First-principles data

Formula & Symmetry & Method & Remark & Hole eff. mass (directional harmonic avg.) [m₀] \\
\hline
Cd5 O1 Se4 & I-4m2 & PBEsol & doubtful: the gap is so narrow that the bands may be inverted & 0.085 \\